Q: What does r²SCAN give for SmCoGe [Pnma]?
A: The ρλ figure of merit along the worst transport axis is 47.7 ×10⁻¹⁶ Ω m².

Q: What does r²SCAN give for LaAu2Al2 [I4/mmm]?
A: The ratio of absorption cross-section to particle volume for a small sphere suspended in water at wavelengths of 400 to 700 nm is 20 μm²/μm³ and the ratio of absorption cross-section to particle volume for a small sphere suspended in water at wavelengths of 700 to 1350 nm is 6.2 μm²/μm³.

Q: What does r²SCAN give for Y3Mg2Pt3In [Amm2] (remark: metallic, and in good metals electrons carry most of the heat)?
A: The Pugh's ductility index (B/G) is 3.20, the speed of sound (longitudinal) is 3.97 km s⁻¹, the transverse sound velocity is 1.86 km s⁻¹, the Debye-averaged speed of sound is 2.10 km s⁻¹, the Debye temperature θD is 225 K and the minimum lattice thermal conductivity is 0.56 W/m·K.

Task: estimate the r²SCAN result for Y7Mg [Fm-3m].
Answer: Y 4d projected DOS at the Fermi level (states/eV per Y atom) 1.28

Task: estimate the r²SCAN result for ScTi2AlC [P4/mmm].
Answer: unscreened Drude plasma energy 3.47 eV, minimum principal-axis bare plasma energy ħω_p,min 3.41 eV, ħω of the lowest plasmon 16.11 eV, solar absorptance at zero transmittance 52 %, fraction of daylight transmitted by a 10-nm-thick film 20 % and width of the energy range where the principal components of Re ε differ in sign 0.00 eV

Q: What does r²SCAN give for Ag2MgSnS4 [I-4]?
A: The electron eff. mass (ab plane) is 0.23 m0 and the c-axis electron effective mass is 0.21 m0.

Q: What does r²SCAN give for MgWFe4 [F-43m]?
A: The elastic constant C11 is 256 GPa, the elastic constant C12 is 102 GPa and the elastic constant C44 is 113 GPa.

Task: estimate the r²SCAN result for Y6InAl5 [Immm].
Answer: average Bader volume of Y 17.9 Å^3, average Bader volume of In 31.8 Å^3 and average Bader volume of Al 29.6 Å^3